the Bethe-Salpeter equation (on r²SCAN's bands, from HSE06's gap) predicts that LaBiAl<sub>2</sub>O<sub>6</sub> [Pmc2<sub>1</sub>] (gap: HSE06) has an optical gap (first bright exciton, based on the HSE06 fundamental gap) of 4.69 eV.

the Bethe-Salpeter equation (on r²SCAN's bands, from HSE06's gap) gives K<sub>2</sub>B<sub>2</sub>S<sub>3</sub>O<sub>13</sub> [P1] (gap: HSE06) an optical gap (first bright exciton, based on the HSE06 fundamental gap) of 7.11 eV.

the Bethe-Salpeter equation (on r²SCAN's bands, from HSE06's gap) predicts that Au6SeS3 [P1] (gap: HSE06) has an optical gap (first bright exciton, based on the HSE06 fundamental gap) of 2.52 eV.

the Bethe-Salpeter equation (on r²SCAN's bands, from HSE06's gap) gives Rb<sub>2</sub>SnO<sub>2</sub>F<sub>2</sub> [I4/mmm] (gap: HSE06) an optical gap (first bright exciton, based on the HSE06 fundamental gap) of 2.99 eV.